crystal & system & functional & remark & result \\
\hline
Al(CH$_3$)Cl adsorbed on the Rh(111) surface & - & rev-vdW-DF2 & some starts fell apart, so it may be short-lived & nearest surface Rh distance from adsorbate Al 2.48 Å; nearest surface Rh distance from adsorbate Cl 2.44 Å; aluminum–carbon bond length in the adsorbate 1.96 Å; carbon–hydrogen bond length in the adsorbate 1.10 Å; aluminum–chlorine bond length in the adsorbate 2.30 Å \\
NH$_2$/NH-terminated amorphous Si$_3$N$_4$ (4.3 NH$_2$/nm², 4.3 NH/nm²) & reaction N-H* + Mo(NMe2)4 → N-Mo(NMe2)3* + HNMe2 (Mo(NMe2)4 = tetrakis(dimethylamido)molybdenum), 1.16 nm² periodic slab, gas held at 10 Pa & transition-state theory on ωB97M-V//r2SCAN+rVV10 & r2SCAN+rVV10 missed its lab check on sticking probabilities; its edge-sharing tetrahedra may be unusually reactive; one patch of a glass that a learned potential made; the slab has a lower form & lg of the reactive collision probability at the surface at 250 °C -5.3 \\